- Ti₂InN MAX phase(11-20) slab, 6.1 Å thick layer: r²SCAN+SOC average DOS within approximately ±0.2 eV of the Fermi level 0.558 states/eV per atom
- tetragonal Cu₃SbTe₄ (space group I-42m): DFT-LDA average DOS within approximately ±0.2 eV of the Fermi level 0.384 states/eV per atom
- tetragonal ScAg₂Zn(110) slab (space group P4mm), 11.7 Å thick layer: r²SCAN+D3(BJ) average DOS within approximately ±0.2 eV of the Fermi level 0.543 states/eV per atom
- tetragonal Hf₂Ge(101) slab (space group I4/mcm), 4.1 Å thick layer: GGA-PBEsol average DOS within approximately ±0.2 eV of the Fermi level 1.133 states/eV per atom
- monoclinic Ru₃Pt₂Ag(010) slab (space group Cm), 4.1 Å thick layer: GGA-PBEsol average DOS within approximately ±0.2 eV of the Fermi level 1.526 states/eV per atom
- tetragonal Fe₃Co₂Pd(101) slab (space group P4/mmm), 10.4 Å thick layer: r2SCAN meta-GGA average DOS within approximately ±0.2 eV of the Fermi level 0.487 states/eV per atom, DOS spin polarization near E_F -48.41 %, maximum site-projected spin moment 3.209 μB
- monoclinic TaMo₁₀(110) slab (space group C2/m), 8.3 Å thick layer: GGA-PBEsol average DOS within approximately ±0.2 eV of the Fermi level 0.923 states/eV per atom
- TaW3 (space group Immm), (010) surface, 4.5 Å film: HISS average DOS within approximately ±0.2 eV of the Fermi level 0.768 states/eV per atom
- HfVS2Se2 (space group Pm), sheet, 2 layers: r2SCAN meta-GGA average DOS within approximately ±0.2 eV of the Fermi level 0.275 states/eV per atom, DOS spin polarization near E_F 67.96 %, maximum site-projected spin moment 1.345 μB
- Y₃Si, (010)-cut slab, film thickness ~14 Å: GGA-PBEsol average DOS within approximately ±0.2 eV of the Fermi level 1.235 states/eV per atom
- Hf2AgCu (space group P4mm), (110) surface, 11.7 Å film: r²SCAN+SOC average DOS within approximately ±0.2 eV of the Fermi level 0.587 states/eV per atom
- monoclinic Ca₂MnBiO₆ (space group C2/m): GGA-PBEsol (remark: not the ground state) average DOS within approximately ±0.2 eV of the Fermi level 0.315 states/eV per atom, DOS spin polarization near E_F 30.17 %, G_Hill 31.91 GPa, VRH Young's modulus 89.09 GPa, maximum site-projected spin moment 2.421 μB, ν (Hill average) 0.396
- tetragonal Co₃Pd(100) slab (space group I4/mmm), 3.6 Å thick layer: TM average DOS within approximately ±0.2 eV of the Fermi level 1.020 states/eV per atom, DOS spin polarization near E_F -65.43 %, maximum site-projected spin moment 1.985 μB
- Ti3Nb2Ru5 (space group P2/m), (110) surface, 11.2 Å film: optB88-vdW average DOS within approximately ±0.2 eV of the Fermi level 0.715 states/eV per atom
- monoclinic Ta₂WS₅Se (space group Cm), free-standing 2D crystal, 1L nanosheet: DFT-LDA average DOS within approximately ±0.2 eV of the Fermi level 0.582 states/eV per atom
- tetragonal BaIr₄Si₄(001) slab (space group I4/m), 8.2 Å thick layer: r2SCAN meta-GGA average DOS within approximately ±0.2 eV of the Fermi level 0.470 states/eV per atom